{"compound": "SiBCN (amorphous, 8 at% H, model formula Si28B24N54C8H10)", "system": "one He atom, lowest-energy interstitial site of one cell, centre 3.08 Å from the nearest pristine host atom, shortest contact with the host He···H 3.08 Å", "method": "PBE0-D3(BJ) on r2SCAN+rVV10 geometries", "remark": "not checked against measurements; the glass is a bond-switching model", "gas insertion energy E_ins (w.r.t. the free gas, negative for binding) [eV]": -0.05}
{"compound": "beta-trisilicon tetranitride", "system": "diffusion of interstitial Cr, path: the lowest for long-range travel along one line, charge +2", "method": "r2SCAN", "remark": "the supercell may bias an open shell's anisotropy; not checked against measurements", "migration barrier at a hydrostatic volumetric strain of -1.5% [eV]": 0.341, "migration barrier at a hydrostatic volumetric strain of +1.5% [eV]": 0.317, "activation energy for migration under -2% biaxial strain in the (001) plane [eV]": 0.393, "activation energy for migration under +2% biaxial strain in the (001) plane [eV]": 0.261, "lowest migration barrier over all orientations with uniaxial stress along [100] giving -1% strain [eV]": 0.357, "lowest migration barrier over all orientations with uniaxial stress along [100] giving +1% strain [eV]": 0.346}